1. clean ruthenium (0001) surface, bis(ethylcyclopentadienyl)ruthenium adsorbed on a full inhibitor layer of butyl(dimethylamino)dimethylsilane (bound by SiMe2(nBu)(NMe2) → SiC8H20N* + ½ H2; 1.9 per nm²), less one molecule per cell,, lateral cell area: 1.57 nm²: transition-state theory on optB88-vdW//r2SCAN+rVV10 (remark: not checked against measurements; the inhibitors move aside, over an unknown barrier; with estimated vibrations) Arrhenius activation energy of molecular desorption at 250 °C 1.31 eV, base-10 logarithm of the rate constant for desorption of the intact molecule in s⁻¹ at 150 °C 2.9, base-10 logarithm of the rate constant for desorption of the intact molecule in s⁻¹ at 250 °C 5.9, base-10 logarithm of the rate constant for desorption of the intact molecule in s⁻¹ at 350 °C 7.9
2. wurtzite ZnO(0001) surface hydroxylated with 5.6 OH/nm² at bridging sites, reaction O-H* + Hf(NMe2)4 → O-Hf(NMe2)3* + HNMe2 (Hf(NMe2)4 = tetrakis(dimethylamido)hafnium) at a full inhibitor layer of (dimethylamino)trimethylsilane (bound by SiMe3(NMe2) + H* → SiC3H9* + C2H7N; 2.8 per nm²), less one molecule per cell,, 10 Pa gas pressure, 1.44 nm² cell: transition-state theory on r2SCAN+rVV10 (remark: not checked against measurements; other bonds change too; the polar slab has an unscreened field; with estimated vibrations) kB T² d ln k/dT for the reaction from the adsorbed state at 250 °C 0.65 eV, log10 of the frequency factor for reaction of the adsorbed molecule in s⁻¹ at 250 °C 13.1, log10[k(250 °C)/s⁻¹] for the adsorbed precursor state reacting 6.8, log10 of the backward rate constant (s⁻¹) at 250 °C 9.4, base-10 logarithm of the reactive sticking coefficient, 250 °C -0.1
3. clean TiN(100) surface, reaction [C6H5O3P]H* + Ru(EtCp)2 → [C6H5O3P]Ru(EtCp)* + EtCpH (Ru(EtCp)2 = bis(ethylcyclopentadienyl)ruthenium) at a full inhibitor layer of phenylphosphonic acid (bound by PhPO3H2 → PC6H6O3* + ½ H2; 4.5 per nm²), lateral cell area: 1.78 nm²: rev-vdW-DF2//r2SCAN+rVV10 (remark: not checked against measurements; from a constrained structure, not a true saddle) saddle-point energy relative to the isolated reactants 6.65 eV
4. clean copper (111) surface, reaction [C4H7O2]* + Hf(NMe2)4 → NMe2* + [C4H7O2]Hf(NMe2)3* (Hf(NMe2)4 = tetrakis(dimethylamido)hafnium) at a full inhibitor layer of butanoic acid (bound by nPrCOOH → C4H7O2* + ½ H2; 6.1 per nm²), less one molecule per cell,, lateral cell area: 1.48 nm²: r2SCAN+rVV10 Bader net atomic charge of the reacting Cu at the saddle point 0.31 e, Bader net atomic charge of the reacting O at the saddle point -1.31 e, Bader net atomic charge of the reacting Hf at the saddle point 2.46 e, Bader net atomic charge of the reacting N at the saddle point -1.11 e
5. wz-CoO(0001) with 5.7 bridging OH nm⁻², as a model of the native oxide on cobalt, reaction [C4H9O3P]H* + MoCl5 → [C4H9O3P]MoCl4* + HCl at a full inhibitor layer of butylphosphonic acid (bound by BuPO3H2 → PC4H10O3* + H*; 2.8 per nm²), 10 Pa gas pressure, 1.40 nm² cell: transition-state theory on HSE06-D3(BJ)//r2SCAN+rVV10 (remark: not checked against measurements; a chelated product may be lower; an unconfirmed saddle; its electronic state is in doubt; the separated products may be too high; with estimated vibrations) log10 of net reaction events per site per second at 250 °C, disregarding competing reactions 3.9, log10 of net reaction events per site per second at 400 °C, disregarding competing reactions 3.6, log10 of net reaction events per site per second at 550 °C, disregarding competing reactions 3.3
6. amorphous HfO₂ with 6.7×10¹⁴ OH/cm², (cyclopentadienyl)trimethoxohafnium adsorbed on a full inhibitor layer of acetylacetone (enol) (bound by Hacac + OH* → C5H7O2* + H2O; 3.3 per nm²), less one molecule per cell,, lateral cell area: 1.19 nm²: r2SCAN+rVV10 (remark: not checked against measurements; one patch of a glass that a learned potential made) energy change on adsorption of the intact molecule (negative if bound) -0.88 eV
7. 2×1 reconstruction of Si(100) with one OH and one H coadsorbed on each dimer and OH at the same end of every dimer in a row, reaction Si-H* + Ru(tmm)(CO)3 → Si-Ru(CO)3(tmm·H)* (Ru(tmm)(CO)3 = tricarbonyl(trimethylenemethane)ruthenium), 10 Pa gas pressure, 1.18 nm² cell: transition-state theory on rev-vdW-DF2//r2SCAN+rVV10 (remark: this method missed its lab check on sticking probabilities; from a constrained structure, not a true saddle; with estimated vibrations) log10[k(250 °C)/s⁻¹] for the adsorbed precursor state reacting -2.4
8. amorphous SiO₂ with 4.1×10¹⁴ OH/cm², reaction O-H* + CoCp(CO)2 → O-Co(CO)2* + CpH (CoCp(CO)2 = dicarbonyl(cyclopentadienyl)cobalt) at a full inhibitor layer of bis(dimethylamino)dimethylsilane (bound by SiMe2(NMe2)2 + H* → SiC4H12N* + C2H7N; 2.1 per nm²), 10 Pa gas pressure, 1.45 nm² cell: transition-state theory on r2SCAN+rVV10 (remark: not checked against measurements; one patch of a glass that a learned potential made; the slab has a lower form; with estimated vibrations) log10 of the frequency factor for reaction of the adsorbed molecule in s⁻¹ at 250 °C 12.8, log10[k(250 °C)/s⁻¹] for the adsorbed precursor state reacting -8.3
9. clean tungsten (110) surface, reaction PC8H19O3* → C8H18 + PHO3* at a full inhibitor layer of octylphosphonic acid (bound by OctPO3H2 → PC8H18O3* + ½ H2; 5.4 per nm²), lateral cell area: 1.48 nm²: transition-state theory on rev-vdW-DF2//r2SCAN+rVV10 (remark: r2SCAN+rVV10 missed its lab check on layers' densities and losses; faster ways of decomposing weren't searched; other bonds change too; the products may lie far above their lowest places; with estimated vibrations) log10 of net reaction events per site per second at 150 °C, disregarding competing reactions -8.1, log10 of net reaction events per site per second at 250 °C, disregarding competing reactions -4.0, log10 of net reaction events per site per second at 350 °C, disregarding competing reactions -1.2, log10 of net reaction events per site per second at 450 °C, disregarding competing reactions 0.9
10. clean molybdenum (110) surface, reaction [C12H28NSi]* + MoO2Cl2 → Cl* + [C12H28NSi]MoO2Cl* at a full inhibitor layer of (dimethylamino)dimethyl(octyl)silane (bound by SiMe2(nOct)(NMe2) → SiC12H28N* + ½ H2; 2.6 per nm²), lateral cell area: 1.54 nm²: r2SCAN+rVV10 (remark: not checked against measurements; the top may be a constrained point on the way into the layer) saddle-point energy relative to the isolated reactants 0.19 eV
11. amorphous TiO2 with 4.1 OH per nm², carrying the product of Ru(acac)2(CO)2 → Ru(acac)2(CO)* + CO, H2 adsorbed, 1.46 nm² cell, gas at 10 Pa: transition-state theory on r2SCAN+rVV10 (remark: not checked against measurements; one patch of a glass that a learned potential made) log10 of the equilibrium fractional coverage of the molecular (non-dissociated) precursor state at 250 °C, ignoring its reactions -8.1
12. clean platinum (111) surface, reaction Ru(acac)3 → Ru(acac)2* + acac* (Ru(acac)3 = tris(acetylacetonato)ruthenium), 10 Pa gas pressure, 1.67 nm² cell: transition-state theory on optB88-vdW//r2SCAN+rVV10 (remark: r2SCAN+rVV10 missed its lab check on sticking probabilities; a higher saddle may lie on the way; a structure isn't fully relaxed; its electronic state is in doubt; the saddle may be that of another motion) log10 of the backward rate constant (s⁻¹) at 250 °C 5.1